DFT results

According to r2SCAN, TiTa2N2 in R-3m has a density of 12.32 g/cm³, an energy above competing phases of 54 meV/atom, a cohesive energy of 7.38 eV/atom and a states at Fermi level of 0.42 per eV per atom.

According to r2SCAN, Ta₂NbO₇F in Cmmm, No. 65 has a volume of 14.2 Å³ per atom.

According to r2SCAN, BaCu₂Te₂ in Pnma, No. 62 has a computed band gap of 0.81 eV.

At the r2SCAN level, Sc4W4C7 in R3m shows a shear modulus of 157 GPa and a Young's modulus of 377 GPa.

According to r2SCAN+rVV10, the (100) surface of Zn₃As₂Se₆ in I4̄3m, No. 217 has a surface energy of 0.57 J/m².

At the r2SCAN level, CsNb₂O₄ in Pmm2, No. 25 shows a volume of 16.1 Å³ per atom.

At the HSE06 level, NaLaMgTeO₆ in Pc, No. 7 shows a computed least direct gap of 4.96 eV and a computed band gap with spin-orbit coupling of 4.88 eV.

At the r2SCAN level, CsNiCu₅AlGe₂ in P3m1, No. 156 shows a volume of 17.5 Å³ per atom.

According to r2SCAN, quasi-harmonic to first order, Pb3CdRu4O14 in R-3m has a mean linear thermal expansion at 300 K by r2SCAN of 9.2 10⁻⁶/K, a mean linear thermal expansion from 300 to 1000 K by r2SCAN of 10.4 10⁻⁶/K, a mean Grüneisen parameter at 300 K by r2SCAN of 1.53 and a thermal pressure coefficient at 300 K by r2SCAN of 4.19 MPa/K.

At the r2SCAN level, SrCaSn₂Se₂S₂ in I4/mmm, No. 139 shows a net moment of 0.00 μB per atom.

At the r2SCAN+U level, KLaBiSb₃O₁₁ in P23, No. 195 shows a bulk modulus of 124 GPa.

At the r2SCAN level, a helium interstitial defect in NaU₂Hf₄P₇ in P6₃/mmc, No. 194 shows a binding energy of one added He atom of -0.98 eV, a volume that one added He atom takes up of 10.0 Å³ and a change of the cell's net moment with one He atom added of 0.04 μB.

According to PBEsol, Li₃VO₄ in Pmn2₁, No. 31 has an energy of formation of -2.40 eV per atom.

According to r2SCAN, the (2-11) surface of LiScZr15O31 in P1 (remark: may be polar) has a surface energy of 1.47 J/m².

At the G0W0 with spin-orbit coupling level, Cd₇Sb₂Te₄ in C2/c, No. 15 shows a computed band gap of 0.78 eV.

According to PBEsol, CePt₃ in Pm3̄m, No. 221 has a net moment of 0.00 μB per atom.